First-principles data

YSi₂(001) [I4₁/amd] on top of Ru(101̄0) [P6₃/mmc] by r²SCAN+rVV10 → work of separation 4.68 J/m², shortest distance across 2.27 Å, contact potential -0.319 eV
Mg(101̄0) [P6₃/mmc] on top of Cu₃PSe₄(010) [Pmn2₁], fit 2 by r²SCAN+rVV10 → shortest distance across 2.54 Å, interface dipole -1.17 eV
Ga₂Te₅(121) [I4/m] on top of InP(100) [F4̄3m] by r²SCAN+rVV10 → work of separation 0.634 J/m², shortest distance across 2.33 Å, interface dipole 0.259 eV
Cu₂WS₄/In2Se3-tet bilayer by r²SCAN+rVV10 with HSE06 band edges → electron barrier from the lower sheet into the upper 0.144 eV